DFT results

- SrHgO2 [R-3m]: HSE06 calculated Eg (direct) 4.23 eV
- TaMo2C [I4/mmm]: r²SCAN mass per unit volume 11.59 g/cc, cohesive energy per atom 7.02 eV/atom, total DOS at the Fermi energy 0.36 per eV per atom
- Zn2In(BO3)I2 [R3]: r²SCAN enthalpy of formation -1.52 eV/atom
- cubic perovskite LiBaH3: HSE06 calculated band gap 3.29 eV
- NaReN2 [R3m], temperature: 300: r²SCAN thermal-conductivity-weighted median phonon mean free path at 300 K from r2SCAN BTE calculations 110.2 nm
- Si12O23 [P1]: r²SCAN enthalpy of formation -2.94 eV/atom
- LiZrSb [P63/mmc]: r²SCAN enthalpy of formation -0.59 eV/atom
- ScAlSi [Cmcm]: r²SCAN volume 17.2 Å³/atom
- Mo3Pt [P2_1/m]: r²SCAN reflectance at a wavelength of 58.4 nm from time-dependent density functional theory 32.7 %, reflectance at a wavelength of 30.4 nm from time-dependent density functional theory 4.23 %, inverse absorption coefficient α⁻¹ at 58.4 nm from time-dependent density functional theory 5.1 nm, inverse absorption coefficient α⁻¹ at 30.4 nm from time-dependent density functional theory 5.7 nm
- AlSiP [Imm2]: HSE06 (remark: without LO-TO splitting) highest phonon wavenumber at q = 0 (without LO–TO splitting) 504 cm-1
- Li2NiSi [F-43m]: phonons alone in PBEsol, at 300 K electron mean free path at 300 K 10.6 nm
- Au2Zn2Sn [I4/mmm]: PBEsol mass per unit volume 11.72 g/cc, total DOS at the Fermi energy 0.28 per eV per atom
- ScAl2 [P6_3/mmc], wavelength: 231, thickness: 10: r²SCAN, for the best-conducting or the mean polarisation lowest plasmon excitation energy (polarization-averaged or polarized along the best-conducting direction) 15.17 eV
- Sn4As2Te [R-3m]: vdW-DF-cx mass per unit volume 6.65 g/cc, total DOS at the Fermi energy 0.27 per eV per atom
- Ca2PtZnGe2 [P-6m2]: r²SCAN+rVV10, from the Fermi surface average Drude plasma frequency 4.38 eV
- KZrS2 [P6_3/mmc]: r²SCAN mass per unit volume 3.59 g/cc, ΔE vs. competing phases 5 meV atom⁻¹, cohesive energy per atom 4.87 eV/atom, total DOS at the Fermi energy 0.41 per eV per atom
- CrB-type SrGe: PBEsol resistivity of a square wire of width 8 nm at 300 K 37.0 μΩ-cm
- CsTaCl6 [R-3]: G0W0 from r²SCAN (with r²SCAN's spin-orbit coupling added) minimum vertical band gap from one-shot GW with spin-orbit coupling 5.18 eV, calculated energy difference between the lowest direct and fundamental quasiparticle gaps (G₀W₀ including spin–orbit coupling) 0.06 eV
- W2Te3O15 [C2/c]: r²SCAN mass per unit volume 6.86 g/cc, ΔE vs. competing phases 14 meV atom⁻¹, cohesive energy per atom 4.74 eV/atom
- KCuZnS2 [I-4m2]: r²SCAN+rVV10 minimum optical vibrational frequency 74 cm-1, maximum phonon frequency ω_max at Γ (with NAC) 300 cm-1, vibrational frequency of copper moving in phase with its own copies 103 cm-1
- Sc2Ti2Si2H [I4/mmm]: r²SCAN+rVV10 volume 15.5 Å³/atom
- TlZrTe3 [Pmmn]: r²SCAN+rVV10 mass per unit volume 7.53 g/cc, ΔE vs. competing phases 75 meV atom⁻¹, cohesive energy per atom 3.86 eV/atom, total DOS at the Fermi energy 0.28 per eV per atom
- Pd2O3F2 [C2/m]: r²SCAN enthalpy of formation -0.76 eV/atom
- FeZrSe [F-43m]: r²SCAN enthalpy of formation -0.46 eV/atom
- LaPtSb [F-43m]: HSE06 calculated Eg (direct) 0.78 eV
- beta-B2O3 [Cmc2_1], gap: HSE06, wavelength: 589, thickness: 500: r²SCAN with independent particles and HSE06's gap, at long wavelengths zero-frequency IPA refractive index n(0) 1.66, static birefringence Δn (IPA) 0.019 [experiment: B2O3 (amorphous): refractive index = 1.464 (fusion-formed glass); B2O3 (hexagonal, P3121): size of the birefringence = 0.033]
- KIO2F2 [P-42_1m]: r²SCAN total magnetic moment per atom 0.00 μ_B/atom
- NaBeBr3 [C2/c]: r²SCAN+rVV10 total magnetic moment per atom 0.00 μ_B/atom
- ZnC2N3 [C2/m]: r²SCAN+rVV10 calculated band gap 2.58 eV
- Rh2TlP2 [I4/mmm], element: Rh: r²SCAN average screening contribution to the Rh 3d5/2 shift 0.27 eV
- KB5C [Pnma]: G0W0 from r²SCAN calculated minimum direct gap minus fundamental gap from G0W0, excluding exciton binding 0.00 eV
- ScMoB4 [Immm]: anisotropic Eliashberg theory in r²SCAN r2SCAN superconducting critical temperature from the anisotropic Eliashberg equations 2.3 K